substitutional tungsten on an hafnium site in a-Hf41Si11N48, mean over sites; RPBE on r²SCAN geometries (remark: not checked against measurements; a learned potential made the glass); site-substitution energy against elemental bulk W and Hf 3.07 eV
a-In–Ga–Zn–O with cation ratio In:Ga:Zn = 1:1:2, O atom (neighbours Ga at 1.85 Å (which has 4 O), Zn at 1.89 Å (4 O), In at 2.10 Å (4 O); 3.13 Å from the defect) at an O vacancy (charge +1; the missing O was bonded to 1 In, 1 Ga and 1 Zn; nearest metals Ga at 1.6 Å, In at 2.0 Å, Zn at 2.4 Å, Zn at 3.2 Å and Zn at 3.3 Å); HSE06 on r²SCAN geometries (remark: not checked against measurements; a learned potential made the glass; this form is never the stable one in HSE06); isotropic ¹⁷O hyperfine constant a_iso -42.0 MHz; principal value of A(¹⁷O) with the smallest magnitude -32.8 MHz; ¹⁷O hyperfine coupling A_yy (intermediate-magnitude principal value) -33.1 MHz; ¹⁷O hyperfine tensor eigenvalue of greatest magnitude -60.0 MHz
a-In–Ga–Zn–O with cation ratio In:Ga:Zn = 2:3:1, O atom (bonded to 2 In, 1 Ga and 1 Zn; 3.99 Å from the defect) at interstitial H (charge -1; as H on metal; nearest metals Ga at 1.8 Å, In at 2.0 Å, Ga at 2.8 Å, Ga at 3.0 Å and Ga at 3.2 Å); LAK on r²SCAN geometries (remark: such values missed their lab check; a learned potential made the glass; usually not the lowest form at this charge); ¹⁷O NMR quadrupolar coupling parameter C_Q -3.25 MHz
isolated neutral Co–Cs atom pair, lowest electronic state found, the interaction energy over the bare nuclei's repulsion; scalar-relativistic r²SCAN (remark: not checked against measurements; r2SCAN's free Co atom has a configuration that isn't the lowest in CCSD(T)); screening function φ(1 Å) 0.00707; screening function φ(1.1 Å) 0.00480; screening function φ(1.2 Å) 0.00328; screening function φ(1.3 Å) 0.00223; screening function φ(1.4 Å) 0.00151; screening function φ(1.5 Å) 0.00100
zinc blende AlN with Zn on 12.5% of the cation sites and Ti on 12.5% of the cation sites, stress-free, one quasi-random Al36Zn6Ti6N48 cell; r²SCAN+rVV10; effective coordination number (ECN) of N 3.9; mean bond length of nitrogen atoms 1.906 Å
a-In–Ga–Zn–O with cation ratio In:Ga:Zn = 1:3:6, Zn atom (bonded to 5 O; 3.68 Å from the defect) at an O vacancy holding one H (charge -1; as H on metal; the missing O was bonded to 1 In, 1 Ga and 2 Zn; nearest metals Ga at 1.9 Å, Zn at 2.0 Å, Zn at 2.3 Å, In at 2.9 Å and Zn at 3.5 Å); HSE06 on r²SCAN geometries (remark: such values missed their lab check; a learned potential made the glass; it may ionize in a larger cell; metals trap two of the electrons, and in HSE06 such forms are almost never as stable as charge +1; the sign means little, as η is near 1); ⁶⁷Zn C_Q 7.3 MHz
CH2CCHC(CH2)OH(ads) → CH2CCHC(CH2)O(ads) + H(ads) on the Mo(111) surface; rev-vdW-DF2 (remark: not checked against measurements); ΔE_r (each adsorbed species calculated separately) -1.28 eV
a-In–Ga–Zn–O with cation ratio In:Ga:Zn = 4:2:3, Zn atom (neighbours O at 1.85, 1.90 and 2.04 Å; nearest metal Ga at 3.15 Å; 1.81 Å from the defect) at an O vacancy (charge +2; the missing O was bonded to 2 In, 1 Ga and 1 Zn; nearest metals Zn at 1.8 Å, Ga at 2.5 Å, In at 2.6 Å, In at 2.7 Å and Zn at 3.5 Å); HSE06 on r²SCAN geometries (remark: such values missed their lab check; a learned potential made the glass; the structure isn't a minimum in HSE06); ⁶⁷Zn C_Q 49.6 MHz; EFG asymmetry parameter η 0.83
gas-phase reaction Lu(NEtMe)3 → Lu(NEtMe)2 + NEtMe; ωB97M(2)//PBE0-D3(BJ) (remark: not checked against measurements); bond dissociation enthalpy (BDE) at 298 K 346.2 kJ/mol
Pt(111) with 0.9 F per nm² on its terrace, etch step *Pt + *F → PtF(g) (the Pt is an adatom, and takes F from the terrace), 1.07 nm² cell; r²SCAN+rVV10 (remark: not checked against measurements; its electronic state is in doubt; the open-shell product is less sure); product desorption energy 4.94 eV
pristine (010) facet of Pnma NiSi (smallest lattice constant b), surface Ni atom (bonded to 4 Si, and to Cl of the adsorbate; 0.2 Å above the adsorbate-free surface's top heavy atom) beside intact adsorbed SiH3Cl, coverage 0.89 per nm²; r²SCAN+rVV10 (remark: the thin slab distorts; the surface is metastable, as it has a lower form; partly dissociated, with a bond stretched by over 18%; at best metastable, as a reacted form is lower); smallest bonded Ni–Si distance 2.26 Å; maximum Ni–Si bond length 2.38 Å; substrate–adsorbate bond distance d(Ni–Cl) 2.31 Å
an isolated pair of neutral S and Rh atoms, lowest electronic state found, head-on collision, by centre-of-mass energy; scalar-relativistic ωB97M-V (remark: not checked against measurements); r_min(E = 1000 eV) 0.547 Å; r_min(E = 3000 eV) 0.3746 Å
CCHCHC(ads) → 2 CHC(ads) on NiAl(110) with Al/Ni termination; rev-vdW-DF2 (remark: not checked against measurements); ΔE_r (each adsorbed species calculated separately) 0.38 eV
adsorbed CO2 on a dried amorphous SiO2 surface having strained, exposed Si atoms and 1.4 free OH groups per nm², coverage 0.69 per nm², reacted: 1 of its O on 1 Si, its C on 1 O, inserted into a surface bond, and in the surface 1 Si-O bond opened and 1 Si-O bond formed; RPBE-D3//r²SCAN+rVV10 (remark: the same calculation in r2SCAN+rVV10 missed its lab check; one small patch, and a learned potential made the glass; the surface is metastable, as it has a lower form; other products may be lower); reaction energy for chemisorption from the gas, with reaction at the surface (negative = exothermic) -0.37 eV
polar orthorhombic (Pca21) HfO2 with Si on 3.12% of the cation sites and uncompensated vacancies on 3.12% of the O sites, stress-free, one quasi-random Hf31SiO62 cell; DFT-HSE06 (remark: not checked against measurements); B_H 204 GPa; isotropic aggregate shear modulus, (G_V + G_R)/2 108 GPa
monoclinic hafnium oxide, V_O-In_Hf, charge +2, spin 1/2, on the O site with 3 Hf at a mean 2.08 Å, about C1 symmetry, nucleus: Hf with 7 O at 2.04 to 2.26 Å, 4.56 Å from the atom with the most spin; DFT-HSE06 (remark: the isotropic part lacks core polarization); Hf-177 isotropic HFCC 2.31 MHz; axial part (A∥ − A_iso)/2 of the ¹⁷⁷Hf hyperfine tensor 1.50 MHz